Pca21-phase ZrO2 doped with 6.25% Al and 6.25% Y (cation-site basis) and containing 3.12% compensating O vacancies (O-site basis), zero stress, single Zr28Al2Y2O62 SQS, single domain, axis 1 ∥ long axis, axis 3 ∥ P (fluorite reference) by DFT (LDA) (remark: not checked against measurements; a more distorted form of the stress-free polar phase is lower) → piezoelectric stress constant e33 -2.19 C m⁻², piezoelectric stress constant e31 -1.17 C m⁻², piezoelectric stress constant e32 -1.56 C m⁻², piezoelectric stress constant e15 -0.12 C m⁻², piezoelectric stress constant e24 0.85 C m⁻²
gamma-molybdenum monocarbide, crystal structure from r2SCAN by DFT-HSE06 → ballistic conductance per unit area across the (0001) plane 0.291 ×10¹⁵ S/m², ballistic conductance per unit area across the (10-10) plane 0.380 ×10¹⁵ S/m², ballistic conductance per unit area across the (11-20) plane 0.382 ×10¹⁵ S/m², ballistic conductance per unit area across the (10-11) plane 0.381 ×10¹⁵ S/m²
free pair of neutral sulfur and zirconium atoms, most stable electronic state found within the spin-unrestricted approach by scalar-relativistic r²SCAN (remark: spin-contaminated, so the true ground state's may differ) → net number of unpaired electrons at 1.1 Å 0.00, net number of unpaired electrons at 1.2 Å 0.00
gaseous MnO(OH)2, name: dihydroxooxomanganese by B2GP-PLYP-D3(BJ)//ωB97X-D3(BJ) (remark: not checked against measurements; spin-contaminated) → ionisation energy (vertical) 10.33 eV, electron affinity E(optimized neutral) − E(optimized anion) 2.59 eV, vertical detachment energy (VDE) of the anion 3.15 eV
pristine wurtzite ZnO(10-10), reaction MoO2Cl* → MoO2* + Cl* (further dissociation; following MoO2Cl2 → MoO2Cl* + Cl*; the grafted Mo is bonded to two O of the surface), 1.34 nm² supercell by rev-vdW-DF2//r²SCAN+rVV10 (remark: not checked against measurements) → activation barrier 0.44 eV, energy barrier of the reverse step 0.20 eV
SiC (carborundum) [#216], Si_C at the Si-core Lomer edge dislocation, Burgers vector 1/2⟨110⟩, line along ⟨110⟩, glide plane (001), core structure: 5/7 ring, one defect per 12.3 Å of line by DFT-r2SCAN (remark: the crystal between the cell's cores is strongly sheared) → distance between Si and its closest neighboring atom at the core, charge 0 2.25 Å, Löwdin atomic charge of Si at the dislocation core (defect charge state 0) -0.20 e, separation between the most favourable binding site and the centre of the dislocation core in charge state 0 1.0 Å, excess Voronoi volume, in the undecorated dislocation core, of the lowest-energy site for defect charge 0 32.7 %
gas-phase dissociative ionization e⁻ + BCl(OiPr) → BCl + OiPr⁺ (rearranged) + 2 e⁻ by r²SCAN-D4//ωB97X-D3(BJ) (remark: not checked against measurements) → thermodynamic threshold energy at 0 K 10.11 eV
GaN (gallium mononitride) [#186], wurtzite phase, tensile loading in the [0001] direction under 8 GPa constant confining pressure, remaining stresses relaxed, stress and strain measured from the hydrostatically compressed state by RPBE (remark: not checked against measurements) → ideal tensile strength (ITS, first local maximum in true stress) 35.8 GPa, engineering strain corresponding to the ideal tensile strength 15 %
CHCHCHCHCH adsorbed on Si-terminated TaSi2(10-12) by rev-vdW-DF2 (remark: this method missed its lab check) → formation energy relative to CH4(g) and H2(g) 4.92 eV
the hcp Os(0001) / bcc Mo(110) junction, listed from the bottom up, matched at 15:14 surface cells, strained by up to 0.7%, each crystal's close-packed rows turned from the last one's by 11° by DFT-PBEsol (remark: the same calculation in r2SCAN missed its lab check; an idealized interface) → Os/Mo work of adhesion, Os lower and Mo upper 5.46 J/m2
Al_Mo in a-MoN, avg. over sites by DFT-r2SCAN (remark: not checked against measurements; a learned potential made the glass; sites were chosen for an easy hop of the host's atom) → barrier to jump into a neighbouring Mo vacancy 0.79 eV
second transition state in the aqueous cleavage of the Si-C bond of SiF-CH2 at a corner of the cage Si4(CH2)6, whose other corners bear H (a cluster model of SiC) by F⁻, 3 further explicit waters, etchant at 1 mol/L, associative path; at this point: Si-C breaks and 2 H transfers by B3LYP-D4/C-PCM → Si–C(leaving group) distance 2.978 Å, abs(ν_imag) 320 1/cm
BN (boron nitride) [#216], nitrogen-site fluorine (F_N), neutral charge state, defect density 1×10²⁰ cm⁻³ by r²SCAN + T-matrix and Boltzmann transport (remark: this method missed its lab check; rough, as a distortion around the defect is nearly unstable) → lattice thermal conductivity at 300 K with defect scattering from the mass difference only 764 W/m·K, LTC at 300 K with the defect modelled solely by changes in interatomic force constants 324 W/m·K
electron-capture-induced dissociation of vapor-phase Ga(SH) into SH and Ga⁻ by CCSD(T)//ωB97X-D3(BJ) (remark: not checked against measurements; an atom's spin-orbit lowering may be too small) → thermodynamic threshold energy at 0 K 3.28 eV
an isolated pair of neutral Ge and Rh atoms, lowest electronic state found, positive if the Rh end is positive by scalar-relativistic r²SCAN → dipole moment at R = 1.3 Å -1.56 D, dipole moment at R = 1.4 Å -1.08 D, dipole moment at R = 1.5 Å -0.62 D, dipole moment at R = 1.6 Å -0.23 D, dipole moment at R = 1.8 Å 0.24 D, dipole moment at R = 2 Å 0.43 D
decomposition of adsorbed SiI3N(C(CH3)(NCH3))(CH3) to adsorbed N,N'-dimethylacetamidinate and adsorbed SiI3 over the Ni/Si-terminated (111) surface of NiSi, Me-amd: N,N'-dimethylacetamidinate by harmonic transition-state theory on rev-vdW-DF2 (remark: this method missed its lab check on barriers; a lower path, on which other bonds change too, may exist; only an estimate, as no saddle converged) → base-10 logarithm of the per-site reverse rate constant in s⁻¹ at 300 °C and unit coverages -11.7, log10 of the probability of reaction per surface impingement from the gas at 300 °C -4.4
BAs (boron monoarsenide) [#216], under uniaxial tension along [100], all other stress components relaxed by DFT-r2SCAN → elastic strain energy per atom under a tensile strain of 15% 237.0 meV atom⁻¹, elastic strain energy per atom under a tensile strain of 17.5% 316.6 meV atom⁻¹, elastic strain energy per atom under a tensile strain of 20% 405.0 meV atom⁻¹, elastic strain energy per atom under a tensile strain of 22.5% 501.2 meV atom⁻¹, elastic strain energy per atom under a tensile strain of 25% 603.3 meV atom⁻¹, elastic strain energy per atom under a tensile strain of 27.5% 709.6 meV atom⁻¹
NO on the fully Si–H terminated Si(111) surface, coverage 0.87 per nm², reacted: its N on 2 Si, inserted into a surface bond, and in the surface 1 Si-Si bond opened by ωB97M-V//r²SCAN+rVV10 (remark: not checked against measurements; other products may be lower) → ΔE_ads, reactive, from the gas phase (exothermic < 0) -0.30 eV
organosilicate glass (SiCOH) with one methyl group to three Si (modelled as Si30C10O55H30), one H2 molecule, at one cell's lowest site, centred 2.77 Å from the nearest atom of the undisturbed glass, closest contact H to H 2.82 Å by r²SCAN+rVV10 (remark: not checked against measurements; the glass is a bond-switching model) → E_sol (vs. free gas, < 0 if bound) -0.11 eV, vibrational zero-point contribution to the solution energy E_sol 0.05 eV
interstitial O2 in amorphous InGaZnO_x (In:Ga:Zn = 1:1:2), averaged over sites adjacent to voids, EF at the CBM, relative to O2 gas by HSE06 (relaxed in HSE06) (remark: a learned potential made the glass; not checked against measurements, and a related check on crystals missed; without dispersion) → defect formation energy, q = 0 0.97 eV, defect formation energy, q = -1 0.36 eV, defect formation energy, q = -2 -0.20 eV
alpha-quartz silicon(IV) oxide, pair made of silicon-site magnesium and oxygen-site carbon (Mg_Si–C_O), charge 0, spin 1, about C1 symmetry, nucleus: O with 1 C at 1.35 Å, 1 Si at 1.69 Å and 1 Mg at 2.13 Å, 1.35 Å from the atom with the most spin by r²SCAN on HSE06 geometries (remark: the ground state is unsure; in a test radical the isotropic part was over 25% off the all-electron value) → a_iso(¹⁷O) -17.9 MHz, ¹⁷O axial hyperfine parameter b with A∥ = a + 2b 8.32 MHz
gaseous Te(OiPr)2 by PBE0-D3(BJ) → permanent electric dipole moment 0.17 D, ε_HOMO -5.97 eV, calculated HOMO–LUMO gap 4.70 eV, ZPE 514.9 kJ/mol, S° at T = 298 K 461 J/(mol K), harmonic IR peak position of the most intense band 1140 1/cm
amorphous SiOCN (hydrogen content 11 at.%, cell composition Si40O40N18C10H14), reaction Si-O + HF → Si-F + H-O of one molecule with one Si-O bond, at one 1.65 Å bond picked for a low transition state, with the attacked Si bonded to 1 O, 2 N and 1 C, and the leaving O to 2 Si at an angle of 121° to the bond, at the transition state by r²SCAN+rVV10 (remark: the glass is a bond-switching model; the highest of 2 saddles) → attacked-Si Bader charge 3.04 e, Bader charge q(O) of the leaving atom -1.55 e, q_Bader(F of the molecule) -0.80 e, partial charge (Bader) on the transferred H 0.68 e
the gas-phase oxidative addition Ir(Me-amd)(CO)2 + HCl → IrH(Me-amd)Cl(CO)2, Me-amd: N,N'-dimethylacetamidinate by ωB97X-D3(BJ) → entropy of activation at 298 K and 1 bar (singlet pathway, from separated reactants) -158.8 J/(mol K), zero-point energy of the singlet transition state relative to the separated reactants 3.5 kJ/mol